Simulation summary

| Crystal | Space group | Theory | R at 589 nm [%] | RI at 589 nm | Extinction coefficient κ (λ = 589 nm) | RI at 193 nm | Extinction coefficient κ (λ = 193 nm) |
|---|---|---|---|---|---|---|---|
| WTiZrHfS$_8$ | P2/m | r²SCAN+rVV10 | 41.49 | 3.176 | 2.068 | 2.157 | 1.764 |